Calculated properties

Within ωB97X-D3(BJ), the post-reaction complex for the gas-phase ligand metathesis WF6 + GeH4 → WHF5 + GeH3F (total electron spin 0) is found to have a Ge-F bond distance (bond that forms during the reaction) of 1.82 Å and a Ge-F Mayer bond order (bond formed by the reaction) of 0.67. Within ωB97X-D3(BJ), the post-reaction complex for the gas-phase ligand metathesis RuF5 + GeH4 → RuHF4 + GeH3F (spin-3/2 state) is found to have a Ge-F bond distance (bond that forms during the reaction) of 1.80 Å and a Ge-F Mayer bond order (bond formed by the reaction) of 0.70.